Formula; Symmetry; Case; Theory; Result
orthorhombic TiSi2 (titanium silicide); Fddd; Li interstitial (Li_i); DFT (r2SCAN); "Bader charge of Li 0.74 e; magnetic moment of Li 0.0 μB; relaxation volume 12.7 Å³; shortest Li-Si distance 2.04 Å; shortest Li-Ti distance 2.53 Å"
single Li atom on freestanding monolayer 1H-MoTe2 with an O_Te substitutional defect in the upper face; -; adsorbed state for incidence from below; r2SCAN+rVV10; "Bader charge of Li 0.90 e; Hirshfeld moment of Li 0.00 μB; net spin moment 1 μB; shortest Li-Te distance 2.67 Å"
single Li atom on freestanding monolayer 1H-WS2 with an O_S substitutional defect in the upper face; -; as adsorbed, incident from above; r2SCAN+rVV10; "Bader charge of Li 0.92 e; shortest Li-O distance 1.86 Å; shortest Li-W distance 2.83 Å"
one Li atom on free-standing monolayer 1H-MoSe2 with one Se vacancy in the upper face; -; where it lands from above; r2SCAN+rVV10; "Bader charge of Li 0.91 e; Hirshfeld moment of Li 0.02 μB; net spin moment 1 μB; shortest Li-Mo distance 2.92 Å"